{"formula": "Rh", "sg": "Fm-3m", "case": "free-standing 3.08 nm thick (111) film, 14 atomic layers, with 8 H atoms/nm² adsorbed in an ordered layer on the top face, 300 K, current along [10-1], by projection on atomic spheres", "xc": "r2SCAN meta-GGA", "remark": "magnetic here, unlike the bulk, perhaps spuriously; functionals differ widely on its moments", "fraction of the ballistic conductance carried by layer 12 from the top [%]": 6.4, "fraction of the ballistic conductance carried by layer 13 from the top [%]": 7.4, "fraction of the ballistic conductance carried by layer 14 from the top [%]": 7.9}
{"formula": "OsSi", "sg": "Pm-3m", "case": "freestanding 2.91 nm (110) film, 14-layer slab at 300 K, current in the [001] direction, from site projections within atomic spheres", "xc": "r2SCAN meta-GGA", "layer-resolved ballistic conductance fraction (layer 7 from the top, mixed Os–Si plane) [%]": 5.2}
{"formula": "Ni", "sg": "Fm-3m", "case": "freestanding 0.49 nm (110) film, 4-layer slab at 300 K, current in the [1-10] direction, from site projections within atomic spheres", "xc": "DFT (PBEsol)", "fraction of the ballistic conductance carried by layer 1 from the top [%]": 26.2, "fraction of the ballistic conductance carried by layer 2 from the top [%]": 23.8}
{"formula": "TiSi2", "sg": "Fddd", "case": "free-standing wire, 1.57 nm across and running along [100],, crystal axes chosen so that a < b < c, 66-atom Ti22Si44 wire unit cell, at 300 K, axial current, from atomic-sphere projections", "xc": "r2SCAN meta-GGA", "remark": "partly reconstructed from the ideal cut", "fraction of the ballistic conductance carried by undercoordinated atoms [%]": 63.0}
{"formula": "HfN", "sg": "Fm-3m", "case": "freestanding 2.93 nm (100) film, 13-layer slab at 300 K, current in the [011] direction, from site projections within atomic spheres", "xc": "r2SCAN meta-GGA", "layer-resolved ballistic conductance fraction (layer 7 from the top, mixed Hf–N plane) [%]": 8.0}
{"formula": "TaC", "sg": "Fm-3m", "case": "freestanding 2.23 nm (100) film, 10-layer slab at 300 K, current in the [011] direction, from site projections within atomic spheres", "xc": "r2SCAN meta-GGA", "layer-resolved ballistic conductance fraction (layer 1 from the top, mixed Ta–C plane) [%]": 9.7, "layer-resolved ballistic conductance fraction (layer 2 from the top, mixed Ta–C plane) [%]": 11.3, "layer-resolved ballistic conductance fraction (layer 3 from the top, mixed Ta–C plane) [%]": 9.8, "layer-resolved ballistic conductance fraction (layer 4 from the top, mixed Ta–C plane) [%]": 9.3, "layer-resolved ballistic conductance fraction (layer 5 from the top, mixed Ta–C plane) [%]": 9.9}
{"formula": "NiSi", "sg": "Pnma", "case": "free-standing 1.51 nm diameter [001] nanowire, 84 atoms per repeat, as Ni42Si42, 300 K, current along the wire, by projection on atomic spheres", "xc": "r2SCAN meta-GGA", "remark": "partly reconstructed from the ideal cut", "fraction of the ballistic conductance carried by undercoordinated atoms [%]": 58.0}
{"formula": "MoP", "sg": "P-6m2", "case": "freestanding 3.02 nm (0001) film, 19-atomic-layer slab, Mo termination on both surfaces, ordered N overlayer adsorbed on the upper one at a coverage of 5.5 atoms/nm², 300 K, current ∥ [11-20], atomic-sphere projection", "xc": "r2SCAN meta-GGA", "G_layer/G_total (ballistic, layer 6 from the top, P) [%]": 0.4, "G_layer/G_total (ballistic, layer 7 from the top, Mo) [%]": 9.1, "G_layer/G_total (ballistic, layer 8 from the top, P) [%]": 0.5, "G_layer/G_total (ballistic, layer 9 from the top, Mo) [%]": 8.9, "G_layer/G_total (ballistic, layer 10 from the top, P) [%]": 0.5, "G_layer/G_total (ballistic, layer 11 from the top, Mo) [%]": 8.5}
{"formula": "CoSi", "sg": "P213", "case": "free-standing 0.66 nm thick (100) film, 12 atomic layers, both faces Co/Si-terminated and cut 0.87 Å above the next Co/Si layer, with 5.2 Cl atoms/nm² adsorbed in an ordered layer on the top face, 300 K, current along the more conductive in-plane <100> axis, by projection on atomic spheres", "xc": "r2SCAN meta-GGA", "remark": "a lower magnetic state may have been missed; magnetic here, unlike the bulk, perhaps spuriously; functionals differ widely on its moments; very sensitive to the Fermi level", "relative contribution of adsorbed chlorine to the ballistic conductance [%]": 1.0, "G_layer/G_total (ballistic, layer 1 from the top, Co) [%]": 19.7, "G_layer/G_total (ballistic, layer 2 from the top, Si) [%]": 0.7, "G_layer/G_total (ballistic, layer 3 from the top, Si) [%]": 1.2, "G_layer/G_total (ballistic, layer 4 from the top, Co) [%]": 9.6, "G_layer/G_total (ballistic, layer 5 from the top, Co) [%]": 9.8}
{"formula": "Co", "sg": "Fm-3m", "case": "freestanding 2.94 nm (100) film, 17-layer slab at 300 K, current in the [011] direction, from site projections within atomic spheres", "xc": "DFT (PBEsol)", "remark": "a lower magnetic state may have been missed", "fraction of the ballistic conductance carried by layer 7 from the top [%]": 6.1, "fraction of the ballistic conductance carried by layer 8 from the top [%]": 6.0, "fraction of the ballistic conductance carried by layer 9 from the top [%]": 6.0}
{"formula": "NbSi2", "sg": "P6222", "case": "free-standing 1.62 nm thick (10-10) film, 23 atomic layers, both faces Si-terminated and cut 0.66 Å above the next Si layer, 300 K, current along [1-210], by projection on atomic spheres", "xc": "r2SCAN meta-GGA", "G_layer/G_total (ballistic, layer 19 from the top, Si) [%]": 1.0, "G_layer/G_total (ballistic, layer 20 from the top, Si) [%]": 0.8, "G_layer/G_total (ballistic, layer 21 from the top, Nb) [%]": 12.8, "G_layer/G_total (ballistic, layer 22 from the top, Si) [%]": 0.8, "G_layer/G_total (ballistic, layer 23 from the top, Si) [%]": 3.4}
{"formula": "Pt2Si", "sg": "I4/mmm", "case": "freestanding 0.61 nm (112) film, 3-layer slab at 300 K, current in the [11-1] direction, from site projections within atomic spheres", "xc": "r2SCAN meta-GGA", "layer-resolved ballistic conductance fraction (layer 1 from the top, mixed Pt–Si plane) [%]": 36.6, "layer-resolved ballistic conductance fraction (layer 2 from the top, mixed Pt–Si plane) [%]": 26.7}
{"formula": "Ru2Al3", "sg": "I4/mmm", "case": "freestanding 0.87 nm (110) film, 4-layer slab at 300 K, current in the [1-10] direction, from site projections within atomic spheres", "xc": "r2SCAN meta-GGA", "layer-resolved ballistic conductance fraction (layer 1 from the top, mixed Al–Ru plane) [%]": 35.1, "layer-resolved ballistic conductance fraction (layer 2 from the top, mixed Al–Ru plane) [%]": 14.9}
{"formula": "W", "sg": "Im-3m", "case": "freestanding 4.94 nm (110) film, 22-layer slab at 300 K, current in the [1-1-1] direction, from site projections within atomic spheres", "xc": "r2SCAN meta-GGA", "fraction of the ballistic conductance carried by layer 7 from the top [%]": 4.1, "fraction of the ballistic conductance carried by layer 8 from the top [%]": 4.2, "fraction of the ballistic conductance carried by layer 9 from the top [%]": 4.2, "fraction of the ballistic conductance carried by layer 10 from the top [%]": 4.2, "fraction of the ballistic conductance carried by layer 11 from the top [%]": 4.2}
{"formula": "PtAl", "sg": "P2_13", "case": "freestanding 3.1 nm (110) film, thickness 54 atomic layers, aluminum outermost on each face, cut 0.65 Å above the subsurface Al/Pt layer, 300 K, current flow in the [001] direction, resolved by atomic-sphere projection", "xc": "r2SCAN meta-GGA", "G_layer/G_total (ballistic, layer 43 from the top, Al) [%]": 0.3, "layer-resolved ballistic conductance fraction (layer 44 from the top, mixed Al–Pt plane) [%]": 2.3, "G_layer/G_total (ballistic, layer 45 from the top, Pt) [%]": 2.5, "G_layer/G_total (ballistic, layer 46 from the top, Pt) [%]": 2.6, "layer-resolved ballistic conductance fraction (layer 47 from the top, mixed Al–Pt plane) [%]": 2.6, "G_layer/G_total (ballistic, layer 48 from the top, Al) [%]": 0.4}